| Formula | System | Functional | Remark | Result |
|---|---|---|---|---|
| one Br atom filling a monovacancy 4.4 Å beneath the Mo(110) surface | - | RPBE on rescaled rev-vdW-DF2 geometries | the same calculation in rev-vdW-DF2 missed its lab check on pure metals | substitution energy of Br for Mo (Br referenced to gas-phase HBr minus ½ H$_2$, Mo to solid Mo) 4.09 eV |
| a free-standing (001) film of 6 cation layers cut from monoclinic (P21/c) HfO2 | with 1 NH3 taken up on each face per 26 Å² cell | one-shot HSE06 on r²SCAN+rVV10 orbitals and geometries | this method missed its lab check; sensitive to the arrangement of H; the k-mesh can miss a band edge | ionisation energy I from bulk E$_v$ at the face with higher E$_{vac}$ 7.26 eV; ionisation energy I from bulk E$_v$ at the face with lower E$_{vac}$ 7.08 eV |